1. HfI3(ads) → HfI2(ads) + I(ads) on HfSi(210) (Si termination, b < c < a setting): rev-vdW-DF2 (remark: this method missed its lab check; the top lies below the separated reactants or products) activation barrier from the adsorbed reactant 0.52 eV
2. F occupying the oxygen site in a-InGaZnO4 cooled from the melt at 270 K/ps, O position, pre-defect bond distances (Å): 1.83 (Ga), 2.02 (Zn), 2.14 (In), 2.21 (In): DD-PBE0 (remark: a learned potential made the glass; not checked against measurements; one site in one model; includes a lasting rearrangement of the glass) transition level below conduction band (+1/-1) -0.23 eV